First-principles data

| Compound | Space group | System | Functional | Result | measured |
|---|---|---|---|---|---|
| CoCdO2 | R-3m, no. 166 | on the lattice of CoNiO2 | LAK | computed E_g 0.00 eV | - |
| Si5CGe4 | R3m, no. 160 | +1% uniaxial strain along [0001] | MACE-MPA-0 (machine-learned potential) | energy relative to the unstrained structure 0.765 meV atom⁻¹; σ (uniaxial, tension positive) 1.245 GPa | - |
| HfS2 | P63/mmc, no. 194 | - | PBE+D3(BJ) | cell volume per atom 21.5 Å3/atom | - |
| CsCl-type RbI | Pm-3m, no. 221 | -1% biaxial strain in the (001) plane | GGA-PBEsol | density ρ 4.348 g cm⁻³; average nearest-neighbor distance 3.749 angstrom; minimum first-shell distance around Rb 3.749 angstrom; distance from Rb to its farthest first-shell neighbor 3.749 angstrom; perpendicular strain ε_⊥ along the (001) normal 0.394 % | unstrained RbI (cubic, Fm-3m): density = 3.551 g/cm³ (single crystal, 300 K) |
| MnTa | Cmmm, no. 65 | - | LDA | near-Fermi-level density of states (DOS, window half-width ≈ 0.2 eV) 1.111 states/eV per atom; average Fermi velocity 3.595 10⁵ m/s; largest atomic spin magnetic moment 0.000 Bohr magnetons | - |
| Hf5ZrN6 | P2/m, no. 10 | - | r²SCAN | near-Fermi-level density of states (DOS, window half-width ≈ 0.4 eV) 0.290 states/eV per atom | - |
| dyscrasite (Ag3Sb) | Pmm2, no. 25 | - | PET-OMat-S (machine-learned potential) | compression modulus 68 GPa | - |
| ordered Al0.25Ga0.75Sb | P-43m, no. 215 | +2.4% uniaxial strain along [111] | PET-MAD-S 1.6+D3(BJ) (machine-learned potential) | cell volume per atom 29.0 Å3/atom | - |